DFT results

MgY3O (Pm-3m, #221), at the lattice parameters of MgSc3O by r2SCAN meta-GGA -> density of states within about 0.2 eV of the Fermi level 0.507 states/eV per atom
Au6InSn (P-6m2) by MACE-MPA-0 (machine-learned potential) -> volume 19.4 Å³ per atom
Sc4InN2S (P-6m2) by HSE06 hybrid DFT (remark: doubtful: it includes the strain energy of another functional's geometry) -> energy of formation -1.66 eV per atom
Sc7GaN8 (I4/mmm, #139), at the lattice parameters of Sc7InN8 by HSEsol -> calculated smallest direct gap 1.120 eV
ZrS2Br2 (C2/m, #12) by PET-OMat-S+D3(BJ) (machine-learned potential) -> volume 25.6 Å³ per atom
MgYAu2Cd2 (P-3m1, #164), +1.5% (0001) biaxial strain by r2SCAN meta-GGA -> lowest optical phonon at the zone centre (negative if imaginary) 48.27 cm⁻¹
CV2 (P-3m1, #164), uniaxial strain ε = +3% along [0001] by GFN1-xTB (tight binding) (remark: without LO-TO splitting) -> top optical phonon 418 cm⁻¹
Zn6SnO8 (Fm-3m, #225) by PBEsol+U -> static permittivity 21.1
SrCa2As2 (P-3m1), -2.4% biaxial strain in the (0001) plane by r2SCANh -> calculated band gap 2.52 eV
ZrTiV2S8 (C2/m, #12) by PBEsol+SOC -> density of states within about 0.4 eV of the Fermi level 0.541 states/eV per atom, largest spin moment on one atom 0.932 μB, largest orbital moment on one atom, in size 0.021 μB
LiBGeO4 (I-4, #82) by DD-RSH-CAM -> calculated smallest direct gap 9.499 eV
ZrPd (P4/nmm, #129), at the lattice parameters of TaPd by HSE06 hybrid DFT (remark: without LO-TO splitting) -> top optical phonon 258 cm⁻¹